With r2SCAN with half a core hole, we obtain for an O atom (neighbours Ga at 1.85 Å (which has 4 O), Ga at 1.95 Å (5 O), Zn at 2.10 Å (4 O), In at 2.24 Å (5 O); 2.92 Å from the defect) at an O vacancy (charge +2; the missing O was bonded to 2 In and 1 Ga; nearest metals In at 2.6 Å, In at 2.6 Å, Zn at 2.8 Å, In at 2.9 Å and Ga at 3.1 Å) in amorphous phase of InGaZnO4 (270 K/ps quench) (smeared by 1 eV, energy axis anchored to the peak position measured for ZnO) (remark: not checked against measurements; a learned potential made the glass) a peak cross-section of the O K-edge absorption (1st of 2 peaks) of 1.65 Mb and a peak cross-section of the O K-edge absorption (2nd of 2 peaks) of 0.59 Mb.
With LAK with a full core hole on r2SCAN geometries, we obtain for an O atom (neighbours Zn at 1.96 Å (which has 4 O), Zn at 1.98 Å (4 O), Zn at 2.13 Å (4 O), In at 2.17 Å (5 O); 2.84 Å from the defect) at an O vacancy (charge 0; the missing O was bonded to 4 Zn; nearest metals Zn at 1.7 Å, Zn at 1.9 Å, Zn at 2.1 Å, Zn at 2.8 Å and Zn at 2.9 Å) in non-crystalline In-Zn oxide of metal composition In:Zn = 1:5 (smeared by 1 eV, energy axis anchored to the peak position measured for ZnO) (remark: not checked against measurements; a learned potential made the glass; it may ionize in a larger cell) a peak cross-section of the O K-edge absorption (1st of 5 peaks) of 0.96 Mb, a peak cross-section of the O K-edge absorption (2nd of 5 peaks) of 0.88 Mb, a peak cross-section of the O K-edge absorption (3rd of 5 peaks) of 0.86 Mb, a peak cross-section of the O K-edge absorption (4th of 5 peaks) of 0.43 Mb and a peak cross-section of the O K-edge absorption (5th of 5 peaks) of 0.39 Mb.
With r2SCAN with half a core hole, we obtain for an O atom (neighbours Ga at 1.88 Å (which has 4 O), In at 2.07 Å (4 O), Zn at 2.09 Å (4 O), Ga at 2.11 Å (5 O); 2.47 Å from the defect) at an O vacancy (charge +2; the missing O was bonded to 2 In, 1 Ga and 1 Zn; nearest metals Ga at 2.1 Å, In at 2.3 Å, Zn at 2.6 Å, In at 3.1 Å and Zn at 3.3 Å) in amorphous In-Ga-Zn oxide (In:Ga:Zn = 1:2:1) (1 eV broadening, energy scale calibrated to ZnO's measured peak) (remark: not checked against measurements; a learned potential made the glass) a peak cross-section of the O K-edge absorption (1st of 4 peaks) of 1.20 Mb, a peak cross-section of the O K-edge absorption (2nd of 4 peaks) of 1.14 Mb, a peak cross-section of the O K-edge absorption (3rd of 4 peaks) of 0.71 Mb and a peak cross-section of the O K-edge absorption (4th of 4 peaks) of 0.42 Mb.
With LAK with a full core hole on r2SCAN geometries, we obtain for an O atom (neighbours Ga at 1.88 Å (which has 4 O), Ga at 1.88 Å (5 O), In at 2.20 Å (5 O); 2.26 Å from the defect) at an O vacancy (charge +2; the missing O was bonded to 2 In and 2 Ga; nearest metals In at 2.0 Å, Ga at 2.3 Å, Ga at 2.4 Å, In at 2.5 Å and In at 3.5 Å) in non-crystalline In-Ga oxide of metal composition In:Ga = 1:2 (smeared by 1 eV, energy axis anchored to the peak position measured for ZnO) (remark: not checked against measurements; a learned potential made the glass) a peak cross-section of the O K-edge absorption (1st of 4 peaks) of 1.04 Mb, a peak cross-section of the O K-edge absorption (2nd of 4 peaks) of 0.97 Mb, a peak cross-section of the O K-edge absorption (3rd of 4 peaks) of 0.68 Mb and a peak cross-section of the O K-edge absorption (4th of 4 peaks) of 0.55 Mb.
With r2SCAN with half a core hole, we obtain for an O atom (of a hydroxyl; neighbours Ga at 1.97 Å (which has 5 O), In at 2.22 Å (6 O), In at 2.47 Å (6 O); H at 0.975 Å; 0.97 Å from the defect) at interstitial H (charge +1; as a hydroxyl; nearest metals Ga at 2.4 Å, In at 2.6 Å, Ga at 2.7 Å, Ga at 2.7 Å and In at 3.2 Å) in non-crystalline In–Ga–Zn oxide with [In]:[Ga]:[Zn] = 3:2:1 (smeared by 1 eV, energy axis anchored to the peak position measured for ZnO) (remark: not checked against measurements; a learned potential made the glass) a peak cross-section of the O K-edge absorption (1st of 3 peaks) of 1.16 Mb, a peak cross-section of the O K-edge absorption (2nd of 3 peaks) of 1.18 Mb and a peak cross-section of the O K-edge absorption (3rd of 3 peaks) of 0.96 Mb.
With r2SCAN with a full core hole, we obtain for an O atom (neighbours In at 2.06 Å (which has 5 O), In at 2.11 Å (5 O), In at 2.14 Å (6 O)) in amorphous In-Ga oxide (In:Ga = 1:1) (defect-free, quenched sample 8, 1 eV broadening, energy scale calibrated to ZnO's measured peak) (remark: not checked against measurements; a learned potential made the glass) a peak cross-section of the O K-edge absorption (1st of 3 peaks) of 1.08 Mb, a peak cross-section of the O K-edge absorption (2nd of 3 peaks) of 0.63 Mb and a peak cross-section of the O K-edge absorption (3rd of 3 peaks) of 0.75 Mb.
Calculations on an O atom (neighbours Ga at 1.88 Å (which has 4 O), Ga at 1.91 Å (5 O), Ga at 2.07 Å (5 O)) in non-crystalline In-Ga oxide of metal composition In:Ga = 1:5 (pristine, quenched model 3, 1 eV broadening, energies calibrated against the measured ZnO peak) with r2SCAN with a full core hole (remark: not checked against measurements; a learned potential made the glass) yield a peak cross-section of the O K-edge absorption (1st of 3 peaks) of 1.40 Mb, a peak cross-section of the O K-edge absorption (2nd of 3 peaks) of 0.73 Mb and a peak cross-section of the O K-edge absorption (3rd of 3 peaks) of 0.42 Mb.
Calculations on an O atom (neighbours Ga at 1.85 Å (which has 4 O), Ga at 1.88 Å (4 O), Zn at 1.96 Å (4 O); 3.54 Å from the defect) at an O vacancy (charge 0; the missing O was bonded to 1 Ga and 3 Zn; nearest metals Zn at 1.2 Å, Ga at 1.4 Å, Zn at 3.0 Å, Zn at 3.2 Å and Ga at 3.2 Å) in non-crystalline In–Ga–Zn oxide with [In]:[Ga]:[Zn] = 1:3:2 (smeared by 1 eV, energy axis anchored to the peak position measured for ZnO) with LAK with a full core hole on r2SCAN geometries (remark: not checked against measurements; a learned potential made the glass; includes a lasting rearrangement of the glass) yield a peak cross-section of the O K-edge absorption (1st of 2 peaks) of 1.23 Mb and a peak cross-section of the O K-edge absorption (2nd of 2 peaks) of 0.42 Mb.
Calculations on an O atom (neighbours Ga at 1.80 Å (which has 4 O), Ga at 1.94 Å (4 O), Zn at 1.97 Å (5 O)) in amorphous In-Ga-Zn oxide (In:Ga:Zn = 1:4:1) (defect-free, quenched sample 2, 1 eV broadening, energy scale calibrated to ZnO's measured peak) with r2SCAN with half a core hole (remark: not checked against measurements; a learned potential made the glass) yield a peak cross-section of the O K-edge absorption (1st of 3 peaks) of 0.99 Mb, a peak cross-section of the O K-edge absorption (2nd of 3 peaks) of 0.84 Mb and a peak cross-section of the O K-edge absorption (3rd of 3 peaks) of 1.13 Mb.
Calculations on an O atom (neighbours Zn at 2.19 Å (which has 6 O), In at 2.19 Å (6 O), In at 2.22 Å (6 O), In at 2.27 Å (6 O)) in non-crystalline In–Ga–Zn oxide with [In]:[Ga]:[Zn] = 5:1:6 (pristine, quenched model 7, 1 eV broadening, energies calibrated against the measured ZnO peak) with r2SCAN with a full core hole (remark: not checked against measurements; a learned potential made the glass) yield a peak cross-section of the O K-edge absorption (1st of 2 peaks) of 1.03 Mb and a peak cross-section of the O K-edge absorption (2nd of 2 peaks) of 0.84 Mb.
Calculations on an O atom (neighbours Ga at 1.89 Å (which has 4 O), Zn at 2.02 Å (4 O), Zn at 2.04 Å (4 O), In at 2.13 Å (5 O); 2.64 Å from the defect) at an O vacancy (charge +2; the missing O was bonded to 2 In and 2 Ga; nearest metals Ga at 2.2 Å, In at 2.4 Å, In at 2.5 Å, Ga at 3.0 Å and Ga at 3.3 Å) in non-crystalline In–Ga–Zn oxide with [In]:[Ga]:[Zn] = 2:3:1 (smeared by 1 eV, energy axis anchored to the peak position measured for ZnO) with r2SCAN with a full core hole (remark: not checked against measurements; a learned potential made the glass) yield a peak cross-section of the O K-edge absorption (1st of 2 peaks) of 1.31 Mb and a peak cross-section of the O K-edge absorption (2nd of 2 peaks) of 0.38 Mb.
Calculations on an O atom (neighbours Ga at 1.81 Å (which has 4 O), Ga at 1.83 Å (4 O), Zn at 2.04 Å (4 O); 2.28 Å from the defect) at an O vacancy (charge +2; the missing O was bonded to 1 Ga and 3 Zn; nearest metals Zn at 2.0 Å, Zn at 2.3 Å, Zn at 2.5 Å, Ga at 3.2 Å and Ga at 3.2 Å) in non-crystalline Ga-Zn oxide of metal composition Ga:Zn = 1:1 (smeared by 1 eV, energy axis anchored to the peak position measured for ZnO) with r2SCAN with a full core hole (remark: not checked against measurements; a learned potential made the glass; includes a lasting rearrangement of the glass) yield a peak cross-section of the O K-edge absorption (1st of 5 peaks) of 0.94 Mb, a peak cross-section of the O K-edge absorption (2nd of 5 peaks) of 0.91 Mb, a peak cross-section of the O K-edge absorption (3rd of 5 peaks) of 0.72 Mb, a peak cross-section of the O K-edge absorption (4th of 5 peaks) of 0.74 Mb and a peak cross-section of the O K-edge absorption (5th of 5 peaks) of 0.41 Mb.
Calculations on an O atom (neighbours Zn at 1.88 Å (which has 4 O), Zn at 2.04 Å (4 O), In at 2.12 Å (6 O), Zn at 2.14 Å (5 O)) in non-crystalline In–Ga–Zn oxide with [In]:[Ga]:[Zn] = 1:1:2 (pristine, quenched model 6, 1 eV broadening, energies calibrated against the measured ZnO peak) with r2SCAN with half a core hole (remark: not checked against measurements; a learned potential made the glass) yield a peak cross-section of the O K-edge absorption (1st of 3 peaks) of 0.99 Mb, a peak cross-section of the O K-edge absorption (2nd of 3 peaks) of 0.97 Mb and a peak cross-section of the O K-edge absorption (3rd of 3 peaks) of 0.42 Mb.
With r2SCAN with a full core hole, we obtain for an O atom (neighbours Zn at 2.00 Å (which has 4 O), Zn at 2.02 Å (4 O), Zn at 2.07 Å (4 O), In at 2.12 Å (4 O); 2.32 Å from the defect) at an O vacancy (charge +2; the missing O was bonded to 2 In and 1 Zn; nearest metals Zn at 2.1 Å, In at 2.4 Å, In at 2.8 Å, Zn at 3.1 Å and Zn at 3.1 Å) in non-crystalline In–Ga–Zn oxide with [In]:[Ga]:[Zn] = 2:1:3 (smeared by 1 eV, energy axis anchored to the peak position measured for ZnO) (remark: not checked against measurements; a learned potential made the glass; includes a lasting rearrangement of the glass) a peak cross-section of the O K-edge absorption (1st of 2 peaks) of 1.14 Mb and a peak cross-section of the O K-edge absorption (2nd of 2 peaks) of 0.96 Mb.
Calculations on an O atom (neighbours Ga at 2.03 Å (which has 6 O), Ga at 2.03 Å (5 O), In at 2.21 Å (6 O), In at 2.21 Å (6 O)) in amorphous In-Ga oxide (In:Ga = 2:1) (defect-free, quenched sample 2, 1 eV broadening, energy scale calibrated to ZnO's measured peak) with LAK with a full core hole on r2SCAN geometries (remark: not checked against measurements; a learned potential made the glass) yield a peak cross-section of the O K-edge absorption (1st of 3 peaks) of 1.10 Mb, a peak cross-section of the O K-edge absorption (2nd of 3 peaks) of 0.92 Mb and a peak cross-section of the O K-edge absorption (3rd of 3 peaks) of 0.75 Mb.
With LAK with a full core hole on r2SCAN geometries, we obtain for an O atom (of a hydroxyl; neighbours In at 2.25 Å (which has 6 O), In at 2.25 Å (6 O), In at 2.63 Å (6 O); H at 0.972 Å; 0.97 Å from the defect) at interstitial H (charge +1; as a hydroxyl; nearest metals Ga at 2.5 Å, In at 2.5 Å, In at 2.6 Å, In at 2.6 Å and In at 3.1 Å) in non-crystalline In-Ga oxide of metal composition In:Ga = 3:1 (smeared by 1 eV, energy axis anchored to the peak position measured for ZnO) (remark: not checked against measurements; a learned potential made the glass) a peak cross-section of the O K-edge absorption (1st of 2 peaks) of 1.73 Mb and a peak cross-section of the O K-edge absorption (2nd of 2 peaks) of 1.03 Mb.
With LAK with a full core hole on r2SCAN geometries, we obtain for an O atom (neighbours Ga at 1.82 Å (which has 4 O), Ga at 1.84 Å (4 O), Zn at 1.97 Å (4 O)) in non-crystalline In–Ga–Zn oxide with [In]:[Ga]:[Zn] = 1:3:6 (pristine, quenched model 6, 1 eV broadening, energies calibrated against the measured ZnO peak) (remark: not checked against measurements; a learned potential made the glass) a peak cross-section of the O K-edge absorption (1st of 2 peaks) of 1.16 Mb and a peak cross-section of the O K-edge absorption (2nd of 2 peaks) of 0.34 Mb.
Calculations on an O atom (neighbours Zn at 1.89 Å (which has 4 O), In at 2.06 Å (4 O), In at 2.30 Å (6 O), Zn at 2.43 Å (5 O)) in non-crystalline In-Zn oxide of metal composition In:Zn = 1:3 (pristine, quenched model 7, 1 eV broadening, energies calibrated against the measured ZnO peak) with LAK with a full core hole on r2SCAN geometries (remark: not checked against measurements; a learned potential made the glass) yield a peak cross-section of the O K-edge absorption (1st of 4 peaks) of 0.93 Mb, a peak cross-section of the O K-edge absorption (2nd of 4 peaks) of 0.63 Mb, a peak cross-section of the O K-edge absorption (3rd of 4 peaks) of 0.43 Mb and a peak cross-section of the O K-edge absorption (4th of 4 peaks) of 0.40 Mb.
With LAK with a full core hole on r2SCAN geometries, we obtain for an O atom (neighbours Ga at 1.89 Å (which has 4 O), Ga at 1.91 Å (5 O), Ga at 2.05 Å (5 O); 2.55 Å from the defect) at an O vacancy (charge +2; the missing O was bonded to 3 Ga and 1 Zn; nearest metals Ga at 1.9 Å, Ga at 2.3 Å, Zn at 2.5 Å, Ga at 2.8 Å and Ga at 3.0 Å) in non-crystalline Ga-Zn oxide of metal composition Ga:Zn = 5:1 (smeared by 1 eV, energy axis anchored to the peak position measured for ZnO) (remark: not checked against measurements; a learned potential made the glass; includes a lasting rearrangement of the glass) a peak cross-section of the O K-edge absorption (1st of 3 peaks) of 1.62 Mb, a peak cross-section of the O K-edge absorption (2nd of 3 peaks) of 0.80 Mb and a peak cross-section of the O K-edge absorption (3rd of 3 peaks) of 0.51 Mb.
Calculations on an O atom (neighbours Ga at 1.83 Å (which has 4 O), Ga at 1.89 Å (4 O), Ga at 1.94 Å (5 O)) in a-Ga2O3 (pristine, quenched model 6, 1 eV broadening, energies calibrated against the measured ZnO peak) with LAK with a full core hole on r2SCAN geometries (remark: not checked against measurements; a learned potential made the glass) yield a peak cross-section of the O K-edge absorption (1st of 2 peaks) of 1.27 Mb and a peak cross-section of the O K-edge absorption (2nd of 2 peaks) of 1.01 Mb.
With r2SCAN with a full core hole, we obtain for the mean spectrum of 56 random O atoms in amorphous In2O3 (defect-free, 1 eV broadening, energy scale calibrated to ZnO's measured peak) (remark: not checked against measurements; a learned potential made the glass) a peak cross-section of the O K-edge absorption (1st of 2 peaks) of 1.03 Mb and a peak cross-section of the O K-edge absorption (2nd of 2 peaks) of 0.71 Mb.
Calculations on an O atom (neighbours Zn at 2.00 Å (which has 3 O), Zn at 2.02 Å (4 O), In at 2.11 Å (4 O), In at 2.31 Å (6 O); 2.66 Å from the defect) at an O vacancy (charge 0; the missing O was bonded to 2 In and 2 Zn; nearest metals In at 1.8 Å, Zn at 1.8 Å, Zn at 2.5 Å, In at 2.7 Å and Zn at 3.1 Å) in non-crystalline In-Zn oxide of metal composition In:Zn = 1:2 (smeared by 1 eV, energy axis anchored to the peak position measured for ZnO) with r2SCAN with half a core hole (remark: not checked against measurements; a learned potential made the glass) yield a peak cross-section of the O K-edge absorption (1st of 2 peaks) of 1.15 Mb and a peak cross-section of the O K-edge absorption (2nd of 2 peaks) of 0.48 Mb.
Calculations on an O atom (of a hydroxyl; neighbours Zn at 2.04 Å (which has 4 O), Zn at 2.05 Å (4 O), Zn at 2.12 Å (4 O); H at 0.979 Å; 0.98 Å from the defect) at interstitial H (charge +1; as a hydroxyl; nearest metals Zn at 2.3 Å, Zn at 2.4 Å, Ga at 2.5 Å, Zn at 2.5 Å and Zn at 2.5 Å) in non-crystalline Ga-Zn oxide of metal composition Ga:Zn = 1:2 (smeared by 1 eV, energy axis anchored to the peak position measured for ZnO) with r2SCAN with half a core hole (remark: not checked against measurements; a learned potential made the glass) yield a peak cross-section of the O K-edge absorption (the only peak) of 1.62 Mb.
With LAK with a full core hole on r2SCAN geometries, we obtain for an O atom (of a hydroxyl; neighbours Ga at 1.98 Å (which has 5 O), In at 2.32 Å (5 O), In at 2.34 Å (5 O); H at 0.986 Å; 0.99 Å from the defect) at interstitial H (charge +1; as a hydroxyl; nearest metals Ga at 2.4 Å, In at 2.7 Å, In at 2.8 Å, Ga at 2.9 Å and Zn at 3.0 Å) in non-crystalline In–Ga–Zn oxide with [In]:[Ga]:[Zn] = 2:1:1 (smeared by 1 eV, energy axis anchored to the peak position measured for ZnO) (remark: not checked against measurements; a learned potential made the glass) a peak cross-section of the O K-edge absorption (1st of 3 peaks) of 1.27 Mb, a peak cross-section of the O K-edge absorption (2nd of 3 peaks) of 1.43 Mb and a peak cross-section of the O K-edge absorption (3rd of 3 peaks) of 0.34 Mb.
Calculations on an O atom (of a hydroxyl; neighbours Zn at 2.02 Å (which has 4 O), In at 2.12 Å (5 O); H at 0.978 Å; 0.98 Å from the defect) at interstitial H (charge +1; as a hydroxyl; nearest metals Zn at 2.4 Å, In at 2.4 Å, Zn at 2.6 Å, Ga at 2.7 Å and Zn at 2.9 Å) in amorphous In-Ga-Zn oxide (In:Ga:Zn = 2:2:1) (1 eV broadening, energy scale calibrated to ZnO's measured peak) with LAK with a full core hole on r2SCAN geometries (remark: not checked against measurements; a learned potential made the glass) yield a peak cross-section of the O K-edge absorption (1st of 2 peaks) of 1.24 Mb and a peak cross-section of the O K-edge absorption (2nd of 2 peaks) of 0.45 Mb.
Calculations on an O atom (neighbours Ga at 1.88 Å (which has 3 O), In at 2.07 Å (5 O), In at 2.10 Å (6 O); 2.94 Å from the defect) at an O vacancy (charge 0; the missing O was bonded to 2 In, 1 Ga and 1 Zn; nearest metals Ga at 1.4 Å, In at 2.0 Å, In at 2.2 Å, Zn at 2.6 Å and Ga at 3.2 Å) in non-crystalline In–Ga–Zn oxide with [In]:[Ga]:[Zn] = 3:1:1 (smeared by 1 eV, energy axis anchored to the peak position measured for ZnO) with r2SCAN with a full core hole (remark: not checked against measurements; a learned potential made the glass; it may ionize in a larger cell) yield a peak cross-section of the O K-edge absorption (1st of 2 peaks) of 0.82 Mb and a peak cross-section of the O K-edge absorption (2nd of 2 peaks) of 0.93 Mb.
Calculations on an O atom (neighbours Zn at 1.96 Å (which has 4 O), Zn at 2.03 Å (4 O), Zn at 2.05 Å (4 O), Zn at 2.10 Å (4 O)) in amorphous Ga-Zn oxide (Ga:Zn = 1:5) (defect-free, quenched sample 2, 1 eV broadening, energy scale calibrated to ZnO's measured peak) with r2SCAN with a full core hole (remark: not checked against measurements; a learned potential made the glass) yield a peak cross-section of the O K-edge absorption (1st of 2 peaks) of 1.12 Mb and a peak cross-section of the O K-edge absorption (2nd of 2 peaks) of 0.78 Mb.
Calculations on an O atom (neighbours Ga at 1.92 Å (which has 5 O), Zn at 2.07 Å (4 O), In at 2.14 Å (5 O), Zn at 2.22 Å (5 O)) in non-crystalline In–Ga–Zn oxide with [In]:[Ga]:[Zn] = 3:1:2 (pristine, quenched model 6, 1 eV broadening, energies calibrated against the measured ZnO peak) with r2SCAN with a full core hole (remark: not checked against measurements; a learned potential made the glass) yield a peak cross-section of the O K-edge absorption (1st of 3 peaks) of 1.35 Mb, a peak cross-section of the O K-edge absorption (2nd of 3 peaks) of 0.62 Mb and a peak cross-section of the O K-edge absorption (3rd of 3 peaks) of 0.35 Mb.